DFT results

| crystal | theory | result |
|---|---|---|
| P63mc GaN(11-20) on F-43m ZnS(110), fit 2 | r2SCAN+rVV10 with HSE06 band edges | valence-band edge of GaN above that of ZnS -0.564 eV; conduction-band edge of GaN above that of ZnS -0.768 eV |
| film of BaZnOS(010) (Cmcm) on Ga₂O₃(100) (C2/m) | r2SCAN+rVV10 with HSE06 band edges | valence-band edge of BaZnOS above that of Ga₂O₃ 1.16 eV; conduction-band edge of BaZnOS above that of Ga₂O₃ 0.371 eV |